First-principles data

Y2FeCo3B4 (C222); GGA-PBEsol; mean nearest-neighbour (NN) distance of iron for a coordination number of 4: 1.965 angstrom